Simulation summary

formula	case	theory	remark	calculated dopant-induced band-gap change ΔEg between host-derived band edges [eV]
β-Ga2O3 (C2/m) with Bi on 1.67% of the Ga sites (6.3×10²⁰ cm⁻³)	periodic array of neutral dopants, site beside 6 O, at the undoped r2SCAN lattice, no spin-orbit coupling	TASK on r2SCAN geometries	not checked against measurements; other states lie between the host-like edges	0.142
CdTe (F-43m) at a substitutional Cl doping level of 2.3×10²⁰ cm⁻³ (Te-site dopant fraction x = 1.56%)	periodically repeated neutral impurity, at the pure host's r2SCAN+rVV10 lattice constants, SOC not included	LAK on r2SCAN geometries	the same calculation in HSE06 missed its lab check	-0.069
diamond (space group Fd-3m) doped with 3.12 at.% substitutional tin on carbon sites (5.5×10²¹ atoms/cm³)	periodic charge-neutral doping, pristine r2SCAN lattice constants, SOC not included	LAK on r2SCAN geometries	the same calculation in HSE06 missed its lab check; other states lie between the host-like edges	-0.865
Zn2SnO4 (P4122) with a 3.12% Hf fraction on the Zn sublattice (7.7×10²⁰ cm⁻³)	r2SCAN cell dimensions of the dopant-free crystal, periodic neutral dopants on 6-coordinate sites with O ligands, spin-orbit effects excluded	LAK on r2SCAN geometries	the same calculation in HSE06 missed its lab check	-0.039
rutile GeO2 (P42/mnm) with Nb on 2.08% of the Ge sites (7.5×10²⁰ cm⁻³)	periodic array of neutral dopants, at the undoped r2SCAN lattice, no spin-orbit coupling	LAK on r2SCAN geometries	not checked against measurements; other states lie between the host-like edges	0.115
Zn2SnO4 (P4122) with Si on 6.25% of the Zn sites (1.5×10²¹ cm⁻³)	periodic array of neutral dopants, site beside 4 O, at the undoped r2SCAN lattice, site symmetry 2, no spin-orbit coupling	TASK on r2SCAN geometries	the same calculation in HSE06 missed its lab check; another form is close in energy, and other methods may prefer it	-0.211
heavily gallium-doped AlN (P63mc, 2.78% of the aluminum replaced, 1.3×10²¹ dopant atoms/cm³)	periodic charge-neutral doping, pristine r2SCAN lattice constants, SOC not included	LAK on r2SCAN geometries	the same calculation in HSE06 missed its lab check	-0.084
Pb-doped Si3Ge (P-4m2, 2.08% of Si sites substituted, 7.5×10²⁰ cm⁻³)	chemically ordered alloy, neutral supercell dopants, site coordinated by 2 Si + 2 Ge, host r2SCAN lattice constants, mm2 site symmetry, SOC neglected	TASK on r2SCAN geometries	the same calculation in HSE06 missed its lab check; another form is close in energy, and other methods may prefer it	-0.045